With r2SCAN+rVV10, we obtain for the reaction GeH3* → GeH2* + H* (decomposition of an adsorbed fragment; the group's H moves to a surface Si atom that is two bonds from its site, and its Ge atom bonds to a surface Si atom that is bonded to its site) at the two atoms of one dimer (Si-GeH3 and Si-H) on otherwise clean Si(001)-2x1 strained in plane by −3.0% (2.22 nm² supercell) (remark: a bare dimer is flat rather than buckled in some state; a state with two lone dangling bonds may have a lower, spin-polarized form) a length of the new H-Si bond in the product of 1.49 Å and a length of the new Ge-Si bond in the product of 2.38 Å.